At the PET-OMat-S (machine-learned potential) level, a (010)-oriented surface of orthorhombic ordered Hf0.5Ti0.5Ge (Amm2) (3.8 Å thick film) shows a surface energy of 1.58 J/m^2.
According to PBEsol+D3, the (110) surface of ZnO (F-43m) (8.1 Å film) has a surface energy of 1.60 J/m^2.
According to DFT (LDA), a (11-20)-oriented surface of rhombohedral ordered InP0.5As0.5 (R-3m) (3.9 Å thick film) (remark: doubtful: it includes the strain energy of another functional's geometry) has a surface energy of 0.66 J/m^2.
At the DFT (PBE) level, the (100) surface of Au2SnTe3 (Imm2) (6.8 Å film) (remark: doubtful: it includes the strain energy of another functional's geometry) shows a surface energy of 0.22 J/m^2.
At the DFT (PBEsol) level, a (100)-oriented surface of orthorhombic NiGe (5.4 Å thick film) (remark: doubtful: it includes the strain energy of another functional's geometry) shows a surface energy of 1.85 J/m^2.
According to DFT (r2SCAN), a (11-20)-oriented surface of ferroelectric NbLiO3 (R3c) (10.4 Å thick film) (remark: doubtful: it includes the strain energy of another functional's geometry) has a surface energy of 1.21 J/m^2.
According to DFT (r2SCAN), a (11-20)-oriented surface of wurtzite GaAs (8.1 Å thick film) has a surface energy of 0.62 J/m^2. When GaAs (F-43m) is measured, the surface energy is 0.73 J/m² (single crystal, (110) face, indentation bend fracture).
At the DFT (PBEsol) level, a (001)-oriented surface of NaCl-type AlAs (13.1 Å thick film) shows a surface energy of 0.54 J/m^2.
According to DFT (PBEsol), the (010) surface of Y2GaSn2As (Amm2) (8.8 Å film) (remark: doubtful: it includes the strain energy of another functional's geometry) has a surface energy of 0.82 J/m^2.
At the DFT (r2SCAN) level, a (100)-oriented surface of monoclinic Sn6CuAu5 (C2/m) (19.8 Å thick film) (remark: doubtful: it includes the strain energy of another functional's geometry) shows a surface energy of 0.68 J/m^2.
According to PET-MAD-S 1.6 (machine-learned potential), a (11-20)-oriented surface of trigonal InBP2 (P3m1) (7.3 Å thick film) has a surface energy of 0.22 J/m^2.
According to DFT (r2SCAN), the (110) surface of TiRuNiAl (P4mm) (8.6 Å film) (remark: doubtful: it includes the strain energy of another functional's geometry) has a surface energy of 2.04 J/m^2.